Calculated properties

We ran PBEsol on Ga2Al3PSb4(11-20) (space group R3m, #160) (8.5 Å thick) and found that its ionization potential (IP) is 4.9 eV.

We ran LDA on ScInN2(110) (space group P4/mmm, #123) (4.5 Å thick) and found that its ionization potential (IP) is 4.1 eV.

When the (0001) surface of InCu3O2 (space group R-3m) (6.5 Å film) is calculated with WC, the ionization potential (IP) is 4.8 eV.

When the (010) surface of Ge5Si (space group Imm2) (12.1 Å film, hydrogen-capped) is calculated with r²SCAN, the ionization potential (IP) is 4.5 eV.